At the r2SCAN level, orthorhombic tantalum iridium germanide (TaIr2Ge2) in Pnnm shows an average interband ε₂ between 800 and 2500 nm of 14.

At the r2SCAN level, LaAuGa2 in Cmcm shows an average interband ε₂ between 800 and 2500 nm of 36.

According to r2SCAN, Hf5Zn4Al in P4/mmm has an average interband ε₂ between 800 and 2500 nm of 32.

According to r2SCAN, hexagonal yttrium zirconium boride (YZr2B6) in P6/mmm has an average interband ε₂ between 800 and 2500 nm of 8.3.